First-principles data

Crystal  Space group  Case  Functional  Remark  Result
BaGaAlTe$_4$  -  (100) film, thickness: approx. 8 Å, indexing: ordered cell, substitution: Se for outermost Te  PBEsol+D3  -  calculated min. direct gap 2.087 eV
Ba$_3$Sr$_2$In$_4$  P$\bar{3}$m1  -  r2SCAN meta-GGA  -  atomic volume 38.0 Å³/atom
LiSbO$_2$  P2$_1$/m  -  DFT (PBEsol)  -  heat of formation -1.65 eV atom⁻¹
SrMg2Rh2  P4/mbm  (100) surface, 3.9 Å film  DFT (PBEsol)  -  density of electronic states g(E) within roughly 0.2 eV on either side of the Fermi level 0.374 states/eV per atom
In$_3$P$_2$Sb  Cmc2$_1$  (110) surface, 12.7 Å slab  HSE06 hybrid DFT  -  calculated electronic band gap 1.59 eV
inverse perovskite Sr$_3$GeO  Pnma  (001) surface, 3.5 Å slab  r2SCAN meta-GGA  -  surface energy σ 0.71 J/m2
MoIr$_2$Co  Amm2  V$_\text{Co}^{0}$, 32-atom simulation cell  DFT (PBEsol)  doubtful: the cells may be in different spin or electronic states, so their differences needn't come from the stated change  spin polarization near the Fermi level 1.24 %; total magnetic moment per cell 1.492 μB; largest local magnetic moment (spin contribution) 0.586 μB
MgAg$_2$TeSe$_4$  Imma  (110) surface, 8.3 Å slab  HSE06 hybrid DFT  -  density of electronic states g(E) within roughly 0.2 eV on either side of the Fermi level 0.137 states/eV per atom
MnCo2Al  P4/mmm  neutral Co-on-Al antisite, 32-atom cell  r²SCAN+rVV10  -  density of electronic states g(E) within roughly 0.4 eV on either side of the Fermi level 0.596 states/eV per atom; spin polarization near the Fermi level 20.05 %; total magnetic moment per cell 38.4 μB; largest local magnetic moment (spin contribution) 3.043 μB
chalcopyrite ZnSnP2  I-42d  Pt substituting for Sn, 1 in 10  r²SCAN+D3(BJ)  -  substitution energy E$_{sub}$ 1.29 eV
Mg$_5$Rh$_6$Cu  Immm  (001) surface, 19.4 Å slab  HSE06 hybrid DFT  doubtful: it includes the strain energy of another functional's geometry  surface energy σ 1.77 J/m2
Al$_3$N$_2$As  Cmc2$_1$  -  DFT (PBEsol)  -  heat of formation -1.00 eV atom⁻¹